lanthanum lutetium oxide (LaLuO3) (P21/m, no. 11), +1.2% biaxial strain in the (100) plane | DFT-PBEsol | unit-cell edge length a 5.721 Å | cell length b 3.773 Å | c-axis length 6.645 Å | mass density 8.379 g/cm^3 | mean nearest-neighbour (NN) spacing 2.250 Å | smallest first-neighbour distance of oxygen 2.195 Å
HfWO4 (hafnium tungsten oxide) (P4/mmm, no. 123) | revPBE | electronic DOS in a window of about ±0.2 eV centered on the Fermi energy 0.681 states/eV per atom
InB2AlP4 (Amm2, no. 38) | HSE06@PBE (remark: doubtful: the k-points may have missed a band edge, or a crossing of bands) | calculated E_gap 1.10 eV
ZnSn3O4 (zinc tin oxide) (Pmm2, no. 25) | PBE+D3 | calculated E_gap 0.72 eV